Calculated properties

1. aqueous reaction [TaO(OH)₄(H₂O)]⁻ + C₄H₆O₅ → [Ta(C₄H₃O₅)(OH)₃]⁻ + 3 H₂O, ligand, in any protonation state: L-malate: DLPNO-CCSD(T)/CBS//B3LYP-D4 plus ωB97M-V/SMD solvation with no outer waters (remark: not checked against measurements, and ωB97M-V/SMD's mean absolute error on binding constants is 9.3 log units) log10 of the equilibrium constant at 25 °C 15.8
2. monoclinic HfO₂(1̄11) hydroxylated to 2.3 terminal OH/nm² and 2.3 bridging OH/nm², reaction O-H* + ZrBr4 → O-ZrBr3* + HBr (first ligand exchange), lateral cell size 1.31 nm²: transition-state theory on RPBE//r2SCAN+rVV10 (remark: r2SCAN+rVV10 missed its lab check on barriers; a barrierless path may exist; a higher saddle may lie on the way; a lower path may exist; other bonds change too) log10 of the rate constant of crossing the barrier in s⁻¹ (from the adsorbed state, 100 °C) 6.3, log10 of the rate constant of crossing the barrier in s⁻¹ (from the adsorbed state, 200 °C) 7.9, log10 of the rate constant of crossing the barrier in s⁻¹ (from the adsorbed state, 300 °C) 8.9, log10 of the rate constant of crossing the barrier in s⁻¹ (from the adsorbed state, 400 °C) 9.6
3. Si–Si hydrolysis of SiH(SiH₃)(OH)-SiH₃ (silicon cluster model, aqueous, NH₃-assisted), 1 M etchant, 3 more waters treated explicitly, associative channel: DLPNO-CCSD(T)/CBS//B3LYP-D4 plus ωB97M-V/SMD solvation (remark: this method missed its lab check; the change with temperature is unreliable) log10 of the Eyring rate per bond in s⁻¹ (80 °C, 1 mol/L of etchant) 1.7
4. GaP (F-43m) with Si on 6.25% of the Ga sites (1.5×10²¹ cm⁻³), periodic array of neutral dopants, at the undoped r2SCAN lattice, no spin-orbit coupling: LAK on r2SCAN geometries (remark: not checked against measurements) band velocity relative to the undoped band's (corrected for the array's band folding, at the Fermi surface) 0.98, spectral weight kept by the unfolded band (at the Fermi surface) 88 %, share of the band on Si (at the Fermi surface) 7.1 %, share of the band on the replaced atom before doping (at the Fermi surface) 3.8 %
5. β-Ga2O3 in C2/m, Fe on Ga's site next to Zr on Ga's site, charge +1, spin 5/2, on the Ga site with 6 O at a mean 2.00 Å and the Ga site with 6 O at a mean 2.00 Å, about C1 symmetry, nucleus: O with 3 Ga at 1.87 to 2.09 Å and 1 Fe at 2.05 Å, 2.05 Å from the atom with the most spin: PBEsol on HSE06 geometries isotropic ¹⁷O hyperfine coupling a -10.8 MHz, axial ¹⁷O hyperfine coupling b (A∥ = a + 2b) -2.90 MHz, quadrupole coupling eQVzz/h of ¹⁷O -2.51 MHz, net spin on the atom (in its Voronoi cell) 0.111 electrons
6. diamond cubic Si in Fd-3m, Au on Si's site next to Sb on Si's site, charge +1, spin 1/2, about Cs symmetry, nucleus: Au with 3 Si at 2.41 to 2.42 Å and 1 Sb at 2.61 Å, part of the defect, 2.42 Å from the atom with the most spin: PBEsol on HSE06 geometries (remark: transition-metal guests' couplings missed their lab check; the ground state is unsure) isotropic ¹⁹⁷Au hyperfine coupling a -10.3 MHz, axial ¹⁹⁷Au hyperfine coupling b (A∥ = a + 2b) 15.0 MHz
7. N on Si's site with added H near the interface of pseudomorphic Si0.75Ge0.25 on Si(001), 7.9 Å into the Si0.75Ge0.25 from interface 1: TASK (remark: one site in one model; shallow levels aren't counted; the passivant doesn't stay bonded at the defect) stable charge across the gap of Si0.75Ge0.25 0.00 e
8. V2AlC in P63/mmc, N trapped at a vacancy of C, N next to 6 V: r2SCAN Bader charge of N -1.67 e, Bader volume of N 9.4 Å³
9. Mo(110)-(2×1)-O, 0.5 ML O in threefold hollow sites, one impact of a neutral 25 eV Kr atom, θi = 0°, aimed at a spot 0.1 Å from the highest-lying Mo atom, trajectory line 1.77 Å from O lying 1.1 Å above the top and 1.78 Å from O lying 1.1 Å above the top, T = 0 K, depth counted down from the host's highest atom, negative above it: r2SCAN molecular dynamics (remark: one trajectory, not a mean) kinetic energy of the projectile (at 1.3 fs) 25.04 eV, kinetic energy of the projectile (at 9.8 fs) 24.97 eV, kinetic energy of the projectile (at 18.4 fs) 24.31 eV, kinetic energy of the projectile (at 27.3 fs) 21.59 eV, kinetic energy of the projectile (at 37.4 fs) 10.30 eV, kinetic energy of the projectile (at 40 fs) 6.10 eV
10. ordered Hf₀.₅Zr₀.₅O₂ in Pc, No. 7, nearest-neighbor Ga_Hf–V_O pair, on the O sublattice with 2 Hf and 1 Zr neighbours, average bond length 2.11 Å, total magnetization 1 μB for q = -2 and 0 μB for q = -3: HISS (remark: it has rearranged away from the named sites; the host also self-traps holes; such values missed their lab check) vertical emission energy if radiative (hole capture at charge -3) 5.00 eV
11. the gas-phase silylation Al(N(CH3)2)3 + Si2H6 → Al(N(CH3)2)2(SiH3) + SiH3N(CH3)2: PBE0-D3(BJ)//ωB97X-D3(BJ) (remark: not checked against measurements) activation enthalpy at 298 K (from separated reactants, singlet path) 36.4 kJ/mol
12. gaseous MnCp(CO)2(CNMe), name: dicarbonyl(cyclopentadienyl)(methyl isocyanide)manganese: ωB97X-D3(BJ) zero-point energy 4.140 eV
13. amorphous HfO₂ sandwiched between W(110) electrodes with 6.2 additional O atoms/nm², W atom (bonded to 3 O at 2.07 to 2.29 Å and 6 W at 2.71 to 3.31 Å; bonded to the added O; in the electrode's outer plane) at interstitial O (1.3 Å outside the electrode's outer plane) in a stack: r2SCAN ΔSCF (remark: atoms' shifts narrowly missed their lab check; one small model of the interface; the stack has a lower, rebuilt form; includes a wider rearrangement of the stack) core-level W 4f binding-energy shift (relative to the same atom without the defect) 0.48 eV
14. amorphous 3:2:1 indium-gallium-zinc oxide, O atom (bonded to 2 Ga and 1 Zn; 2.89 Å from the defect) at an O vacancy (charge 0; the missing O was bonded to 1 In and 2 Ga; nearest metals Ga at 1.5 Å, In at 1.9 Å, Ga at 2.2 Å, Ga at 3.4 Å and Ga at 3.5 Å): r2SCAN (remark: not checked against measurements; a learned potential made the glass; with the core hole its sign may differ) initial-state O 1s binding-energy shift (relative to its element's mean in the defect-free film) 0.00 eV, initial-state O 1s binding-energy shift (relative to the same atom without the defect) -0.06 eV
15. O at a subsurface interstitial site of Si-terminated MnP-structured RhSi(011), axes b < a < c, O adlayer of 10.1 atoms/nm² (8 per cell), minimum-energy site ≤ 2.15 Å deep for the most weakly bound atom, with the rest left on the surface: rev-vdW-DF2 (remark: this method missed its lab check on pure metals; the layer reconstructs the surface, and other reconstructions may be lower; a whole plane shifted sideways, so it may depend on the slab's size; metastable, as a structure with a displaced host atom lies lower; reference state: metastable, as a structure with a displaced host atom lies over 1 eV lower) energy relative to O on the surface 0.54 eV
16. amorphous In-Ga oxide (In:Ga = 1:5), O atom (neighbours Ga at 1.85 Å (which has 4 O), Ga at 1.89 Å (4 O), In at 2.13 Å (5 O); 2.38 Å from the defect) at an O vacancy (charge +2; the missing O was bonded to 1 In and 2 Ga; nearest metals Ga at 1.9 Å, In at 2.2 Å, Ga at 2.3 Å, Ga at 3.2 Å and Ga at 3.3 Å), 1 eV broadening, energy scale calibrated to ZnO's measured peak: r2SCAN with half a core hole (remark: such values missed their lab check; a learned potential made the glass) onset of the O K-edge absorption (where the cross-section reaches 0.25 Mb) 532.45 eV, centroid of the O K-edge absorption (over 528 to 548 eV) 538.99 eV, peak energy of the O K-edge absorption (1st of 2 peaks) 534.2 eV, peak energy of the O K-edge absorption (2nd of 2 peaks) 538.0 eV
17. α-cristobalite SiO₂ (101) with silanol number αOH = 4.9 nm⁻² (single silanols), Ti atom (in C9H17N2O3Ti; bonded to 2 N and C, and to O of the surface) of the adsorbed product of the step O-Ti(C5H5)(NMe2)2* + O3 → O-Ti(NMe2)2(C5H5O3)* (earlier: TiCp(NMe2)3 binds at O-H and loses NMe2 as HNMe2), surface coverage 0.61 nm⁻²: r2SCAN ΔSCF on r2SCAN+rVV10 geometries (remark: not checked against measurements; the product may have lower forms; less sure for a transition metal in a compound) core-level Ti 2p3/2 binding-energy shift (relative to Ti bonded to 3 N and 5 C in gaseous TiCp(NMe2)3) 1.24 eV, initial-state part of the Ti 2p3/2 shift (relative to Ti bonded to 3 N and 5 C in gaseous TiCp(NMe2)3) 1.50 eV, final-state (screening) part of the Ti 2p3/2 shift (relative to Ti bonded to 3 N and 5 C in gaseous TiCp(NMe2)3) -0.26 eV
18. amorphous Ga-Zn oxide (Ga:Zn = 1:5), O atom (bonded to 4 Zn at 1.96 to 2.12 Å), defect-free, quenched sample 4: LAK on r2SCAN geometries (remark: such values missed their lab check; a learned potential made the glass) quadrupole coupling C_Q of ¹⁷O 3.13 MHz
19. amorphous 1:3:6 indium-gallium-zinc oxide, O atom (bonded to 1 In, 1 Ga and 1 Zn; 2.14 Å from the defect) at interstitial H (charge -1; as a hydroxyl; nearest metals Zn at 2.5 Å, Ga at 2.5 Å, Zn at 2.5 Å, Ga at 2.7 Å and Zn at 3.0 Å): r2SCAN (remark: not checked against measurements; a learned potential made the glass; metals trap two of the electrons, and in HSE06 such forms are almost never as stable as charge +1; includes a lasting rearrangement of the glass; without the cell's charged background, about 0.2 eV higher per unit of positive charge; with the core hole its sign may differ) initial-state O 1s binding-energy shift (relative to its element's mean in the defect-free film) -0.40 eV, initial-state O 1s binding-energy shift (relative to the same atom without the defect) -0.21 eV
20. bare Cu(111) slab, surface Cu atom (bonded to H and 9 Cu, and to N of the adsorbate; 0.2 Å above the adsorbate-free surface's top heavy atom) beside the adsorbed product of the step NH2* → NH* + H* (earlier: NH2 is adsorbed alone), surface coverage 1.14 nm⁻²: PBEsol ΔSCF on r2SCAN+rVV10 geometries (remark: the product may have lower forms) core-level Cu 2p3/2 binding energy (from the Fermi level, calibrated to one measured line) 932.70 eV, core-level Cu 2p3/2 binding-energy shift (relative to the substrate's own line) -0.11 eV
21. reaction AlI3* → AlI2* + I* on Al-terminated θ-CuAl2(001) precovered with 2.2 acac per nm², 1.83 nm² cell, acac: acetylacetonate: RPBE//rev-vdW-DF2 (remark: the layer rearranges into a higher form than its reference, and a lower one may exist; the layer has a lower arrangement that the search missed; the surface itself rearranges; the reactant is unbound in this method, so this means little; the top lies below the separated reactants or products) activation barrier from the adsorbed reactant -0.24 eV
22. monoclinic zirconium oxide in P2₁/c, No. 14, Ti_Zr defect, total spin moment of 0 μB in the 0 charge state and 1 μB in the -1 charge state: DD-r2SCAN (remark: such values missed their lab check) relaxation energy (charge 0, from the geometry of charge -1) 1.04 eV, Huang Rhys factor (charge 0, from the geometry of charge -1) 17, effective phonon energy (charge 0, along the 0/-1 configuration coordinate) 55 meV, relaxation energy (charge -1, from the geometry of charge 0) 1.10 eV, Huang Rhys factor (charge -1, from the geometry of charge 0) 19, effective phonon energy (charge -1, along the 0/-1 configuration coordinate) 52 meV
23. adsorbate-free CoSi₂(111) cut to expose an intact Si-Co-Si sandwich layer, Cl atom (bonded to Si of the surface) of reacted TaCl5 (split into Cl3Ta (on Co and Si), Cl (on Si) and Cl (on Co and Si)), surface coverage 0.91 nm⁻²: r2SCAN ΔSCF on r2SCAN+rVV10 geometries (remark: not checked against measurements; other products may be lower) core-level Cl 2p3/2 binding-energy shift (relative to Cl bonded to Ta in gaseous TaCl5, a mean over 5 such atoms, after adding the adsorbate-free surface's work function) -2.31 eV, initial-state part of the Cl 2p3/2 shift (relative to Cl bonded to Ta in gaseous TaCl5, a mean over 5 such atoms, after adding the adsorbate-free surface's work function) -0.46 eV, final-state (screening) part of the Cl 2p3/2 shift (relative to Cl bonded to Ta in gaseous TaCl5, a mean over 5 such atoms, after adding the adsorbate-free surface's work function) -1.85 eV
24. product complex of the vapor-phase ligand redistribution Pt(CH₂CHCH₂)₂ + Si₂H₆ → PtH(CH₂CHCH₂) + CH₂CHCH₂SiH₂SiH₃, singlet state: ωB97X-D3(BJ) Si-C distance (bond that the reaction forms) 1.89 Å, Si-C Mayer bond order (bond that the reaction forms) 1.02
25. unsaturated Si bond (back bonds to two Si and one O) near SiO₂/Si(001), model 3, 0.7 Å into the Si from interface 2, total charge 0, reaction: Si• + H2O → Si-OH + H: r2SCAN + transition-state theory with a kT/h prefactor (remark: one path at one site in one model; the bonds that change differ from those named; the released atom ends up bonded, not free; only one step of a longer route, starting from an intermediate; not checked against measurements) log10 of the zero-point-corrected reverse rate per second (at 125 °C) 2.3, log10 of the zero-point-corrected reverse rate per second (at 400 °C) 6.9
26. single Cl atom inserted into amorphous Ru₈₀P₂₀, mean of all supercells, at the rate-limiting saddle of the lowest-barrier percolating path: r2SCAN (remark: a learned potential made the glass) distance from Cl to the nearest host atom 2.21 Å, coordination number of Cl 5.3
27. the gas-phase dissociative ionization e⁻ + HfCl3(hmds) → HfCl3 + hmds⁺ (rearranged) + 2 e⁻, hmds: bis(trimethylsilyl)amido: B2GP-PLYP-D3(BJ)//ωB97X-D3(BJ) (remark: not checked against measurements) thermochemical threshold energy at 0 K 10.83 eV
28. interstitial B at the Σ11 (113)[1-10] symmetric tilt grain boundary in fluorite NiSi2, one solute atom per 0.72 nm²: RPBE (remark: not checked against measurements; may depend strongly on the coverage; the cut leaves faces that lie above the crystal's plain ones) Rice-Wang change in the work of separation per solute atom (negative if embrittling) (solute at its most stable site on either fracture surface) 0.17 eV
29. sapphire (aluminium oxide), nearest-neighbor Ca_Al–Cuᵢ pair, charge state +1, total spin 1/2, approximate point group C1: r2SCAN on HSE06 geometries net spin on all the Al atoms 0.00 electrons, net spin on all the Ca atoms 0.00 electrons, net spin on all the Cu atoms 0.63 electrons, net spin on all the O atoms 0.37 electrons
30. BP (boron phosphide) in F4̄3m, No. 216, substitutional P on the B site at the B-core 30° Shockley partial, Burgers vector 1/6⟨112⟩, line along ⟨110⟩, glide plane (111), core structure: glide set, with its core atoms paired along the line, one defect per 12.8 Å of line: r2SCAN (remark: not checked against measurements; includes the potential of a charged line, which depends on the cell) transition level above the bulk valence band (+2/+1, at the core) 0.86 eV
31. amorphous In-Zn-O with In:Zn = 5:1, O atom (bonded to 4 In; 3.96 Å from the defect) at two interstitial H from a split H2 (charge 0; as one H on metal and a hydroxyl; the metals nearest to either H are In at 1.8 Å, Zn at 2.3 Å, In at 2.6 Å, In at 2.8 Å and In at 3.2 Å): r2SCAN (remark: such values missed their lab check; a learned potential made the glass) quadrupole coupling C_Q of ¹⁷O 1.84 MHz, field-gradient asymmetry η 0.21
32. gaseous Si(O)H2, name: dihydridooxosilicon: binary-encounter-Bethe (BEB) theory on G0W0 levels//ωB97X-D3(BJ) (remark: not checked against measurements) total electron-impact ionization cross section at 100 eV 5.46 Å², total electron-impact ionization cross section at 200 eV 4.35 Å², total electron-impact ionization cross section at 500 eV 2.56 Å², total electron-impact ionization cross section at 1000 eV 1.55 Å²